First-principles data

Compound & System & Functional & Remark & Initial-state contribution to the O 1s binding energy shift from the average over O atoms in the defect-free film [eV] & Initial-state O 1s core-level binding energy shift relative to the same atom in the defect-free structure [eV] \\
\hline
low-density non-crystalline InGaZnO4 (mass density 4.75 g/cm³) & O atom (bonded to 2 In and 1 Ga; 1.81 Å from the defect) at interstitial H (charge -1; as a hydroxyl; nearest metals Ga at 2.4 Å, Ga at 2.5 Å, Zn at 2.5 Å, Zn at 3.2 Å and In at 3.4 Å) & r²SCAN & not checked against measurements; a learned potential made the glass; metals trap two of the electrons, and in HSE06 such forms are almost never as stable as charge +1; includes a lasting rearrangement of the glass; without the cell's charged background, about 0.2 eV higher per unit of positive charge; with the core hole its sign may differ & -0.06 & 0.14 \\